Calculations on Hf-alloyed CaTiO$_3$ perovskite with 4 Hf on the Ti sublattice per 8 formula units (P1, one SQS, σ$_{ij}$ = 0) with r2SCAN+rVV10 (remark: not checked against measurements) yield an effective number of nearest neighbors around Ti of 5.5, a greatest distance of any Ti atom from its ideal site of 0.14 Å, an average distance from Hf to its bonded neighbors of 2.063 Å, a minimum first-shell bond length R$_{min}$ of Hf of 2.037 Å, an effective number of nearest neighbors around Hf of 6 and a greatest distance of any Hf atom from its ideal site of 0.02 Å.

With r2SCAN+rVV10, we obtain for the 8-formula-unit perovskite CaTiO$_3$ cell containing 2 H in interstitial positions and 1 vacant Ca site (lowest-energy configuration found, zero stress, space group P1) (remark: not checked against measurements) an effective number of nearest neighbors around Ti of 5.6, a greatest distance of any Ti atom from its ideal site of 0.18 Å, a greatest distance of any O atom from its ideal site of 0.58 Å, an average distance from H to its bonded neighbors of 0.969 Å, a minimum first-shell bond length R$_{min}$ of H of 0.968 Å and an effective number of nearest neighbors around H of 1.

With r2SCAN+rVV10, we obtain for rutile TiO$_2$ with 1 Ti replaced by Al and 1 interstitial hydrogen in a supercell of 8 formula units (lowest-energy configuration found, (110) film coherently strained to RuO$_2$, space group P1) (remark: not checked against measurements) an effective number of nearest neighbors around Ti of 5.4, a greatest distance of any Ti atom from its ideal site of 0.25 Å, a greatest distance of any O atom from its ideal site of 0.21 Å, an average distance from H to its bonded neighbors of 0.981 Å, a minimum first-shell bond length R$_{min}$ of H of 0.981 Å and an effective number of nearest neighbors around H of 1.

Calculations on perovskite CaTiO3 with 5 Zr for Ti in 8 formula units (one quasi-random cell, stress-free, space group P1) with r2SCAN+rVV10 (remark: not checked against measurements) yield an effective number of nearest neighbors around Ti of 5.4, a greatest distance of any Ti atom from its ideal site of 0.15 Å, an average distance from Zr to its bonded neighbors of 2.086 Å, a minimum first-shell bond length R$_{min}$ of Zr of 2.053 Å, an effective number of nearest neighbors around Zr of 6 and a greatest distance of any Zr atom from its ideal site of 0.02 Å.